Computed values

Within HSE06 + transition-state theory with r²SCAN prefactors, H_i in amorphous InGaZnO4 with a low mass density of 5.53 g/cm³ (mean over samples) (remark: a learned potential made the glass; the activation energy is too high, to judge by measurements) is found to have a log10 of the defect's diffusivity in cm²/s (charge +1, at 100 °C) of -18.6.